Computed values

With PBE, we obtain for cubic MoGe3 (Pm-3n) a ΔE_f of 0.26 eV per atom.